First-principles data

Formula  Symmetry  Case  Functional  Remark  Result
NbW2SnS8  P-6m2  neutral W vacancy, 36-atom cell, from the pure elements  r²SCAN+rVV10  -  ΔE_f 5.16 eV
SnSiO4  Cmmm  (010) surface, 13.0 Å film  r²SCAN+rVV10  doubtful: it includes the strain energy of another functional's geometry  surface energy 1.69 J/m^2
ordered ZnIn0.5Al1.5O4  P1  neutral O vacancy defect (site 5 of 8), 28-atom cell, from the pure elements  DFT (PBEsol)  -  ΔE_f 4.31 eV
TaW3Si8  Fmmm  As substituting for Si (next to 5 Si and 5 W), 1 in 16  PET-OMat-S (machine-learned potential)  -  substitution energy E_sub 0.94 eV
HfAlN2F  P-6m2  (11-20) slab, 6.6 Å film  optB88-vdW  -  IP 4.63 eV
Zn2SiGeAs4  I-4  In substituting for Si, 1 in 4  mBJ  doubtful: the k-points may have missed a band edge, or a crossing of bands  calculated largest gap near E_F 1.284 eV
ZrSnSe4  C2/m  sheet, 1 layer  DFT-LDA  -  E_vac − E_F 5.97 eV
ordered Zr0.5Ti0.5Si  Pmc21  -  DFT (PBE)  -  D(E) averaged from about 0.4 eV below to about 0.4 eV above E_F 0.364 states/eV per atom
WMoSe2Te2  P3m1  V substituting for W, 1 in 4  SCAN  doubtful: it includes the strain energy of another functional's geometry  substitution energy E_sub -0.73 eV
stannite HgCu2SiTe4  I-42m  neutral Cu on the Hg site, 32-atom cell  MS2  -  calculated electronic gap between occupied and empty levels 0.000 eV
GaYSe3  P3m1  two-dimensional structure, 1 layer  r2SCAN meta-GGA  doubtful  CBM depth below vacuum 6.61 eV
ZnCuSi2O6  Cm  -  DFT (PBEsol)  -  mean Zn–neighbor distance (4 nearest neighbors) 2.026 angstrom; mean Cu–neighbor distance (4 nearest neighbors) 2.088 angstrom
KLaO2  R-3m  Cr substituting for La, 1 in 7  PW91  -  calculated largest gap near E_F 2.021 eV; calculated electronic gap between occupied and empty levels 2.021 eV
TiCdCl6  C2  -  PBE+D3(BJ)  -  formation energy per atom -1.44 eV atom⁻¹
ZnSn5O6  Pm  -  r²SCAN+D3(BJ)  -  formation energy per atom -1.39 eV atom⁻¹
MoSi2  -  (001) film, about 8 Å thick, with As for the outermost Si  DFT (PBEsol)  -  D(E) averaged from about 0.2 eV below to about 0.2 eV above E_F 0.699 states/eV per atom